DFT results

HSE06-D3(BJ)//r2SCAN+rVV10 gives the reaction O-H* + O-SiH2I* → (O)2SiH2* + HI (later ligand exchange; following O-H* + SiH2I2 → O-SiH2I* + HI; the grafted Si is bonded to one O of the surface) on a-SiO2 surface, OH coverage 4.1 nm⁻² (lateral cell area of 1.45 nm²) (remark: r2SCAN+rVV10 missed its lab check on barriers; one patch of a glass that a learned potential made) an E_act of 0.73 eV and an energy barrier of the reverse surface reaction, from adsorbed products of 0.76 eV.

HSE06-D3(BJ)//r2SCAN+rVV10 predicts that the reaction SiHCl3(g) → SiHCl2* + Cl* (dissociative adsorption) at the two atoms of one dimer (bare Si and bare Si) on otherwise H-saturated Si(001)(2×1) (lateral cell area of 2.36 nm²) (remark: r2SCAN+rVV10 missed its lab check on barriers) has a transition-state energy relative to the adsorbed state of 0.14 eV, a relative energy of the transition state (zero = separated reactants) of -0.39 eV, a reverse barrier of 2.25 eV and a ΔE‡_overall, largest rise from any state to a subsequent one of 0.14 eV.

ωB97M-V//r2SCAN+rVV10 predicts that the reaction Hf(NEtMe)4 → Hf(NEtMe)3* + NEtMe* (dissociative adsorption) on bare α-Al2O3(0001) (1.37 nm² cell) (remark: r2SCAN+rVV10 missed its lab check on barriers; the saddle may be that of another motion) has a transition-state energy relative to the adsorbed state of 0.59 eV, a relative energy of the transition state (zero = separated reactants) of -5.99 eV and a reverse barrier of 0.07 eV.

optB88-vdW//r2SCAN+rVV10 gives the reaction PH3 → PH2* + H* on bare Si0.5Ge0.5(100) in the p(2×2) buckled-dimer reconstruction (slab cell with a surface area of 1.22 nm²) (remark: r2SCAN+rVV10 missed its lab check on barriers; a lower path may exist; one random arrangement of the alloy) a ΔE‡ (from the adsorbed state) of 0.55 eV and a ΔETS (vs. separated reactants) of -0.52 eV.

HSE06-D3(BJ)//r2SCAN+rVV10 gives the etch step PF3(g) → F (on 1 Ti) + PF2 (on 1 O and 1 Ti) (PF3 breaking its P-F bond) on clean anatase TiO2(101) surface (1.16 nm² slab model) (remark: not checked against measurements) an intrinsic activation barrier (referenced to the adsorbed reactants) of 0.79 eV, a transition state energy ETS referenced to the free reactants of 0.28 eV, a reverse barrier of 1.44 eV and an effective activation energy Ea,eff (greatest rise from any state to any later state) of 0.79 eV.

r2SCAN+rVV10 predicts that the reaction Mo(PhEt)2 → Mo(PhEt)* + PhEt (Mo(PhEt)2 = bis(ethylbenzene)molybdenum) at a full inhibitor layer of acetylacetone (enol) (bound by Hacac + NH2* → C5H7O2* + NH3; 3.4 per nm²), less one molecule per cell, on amorphous Si3N4 with 4.3 NH2 and 4.3 NH per nm² (1.16 nm² cell) (remark: not checked against measurements; crowded by its periodic images; from a constrained structure, not a true saddle; its edge-sharing tetrahedra may be unusually reactive; one patch of a glass that a learned potential made; the slab has a lower form; the true top may be higher) has a ΔE‡ (from the adsorbed state) of 3.44 eV.

rev-vdW-DF2//r2SCAN+rVV10 predicts that the reaction Ru(tmm)(CO)3 → Ru(tmm)(CO)2* + CO* (Ru(tmm)(CO)3 = tricarbonyl(trimethylenemethane)ruthenium) on bare W(110) (1.13 nm² cell) (remark: r2SCAN+rVV10 missed its lab check on barriers; the adsorbed molecule has a nearly broken bond) has a ΔE‡ (from the adsorbed state) of 0.41 eV.